Simulation summary

Task: estimate the r2SCAN result for TiB2 in P6/mmm, #191 (AlB2-type phase, under pure shear stress on (10-10) along [-12-10]).
Answer: shortest B–B bond length at peak stress among bonds present in the unstrained crystal 1.62 Å, maximum B-B distance at maximum stress among pairs that are neighbors at zero strain 2.03 Å, min. Ti-B distance at max. stress (neighbors defined at zero strain) 2.24 Å and max. Ti-B interatomic distance at max. stress (zero-strain neighbor list) 2.56 Å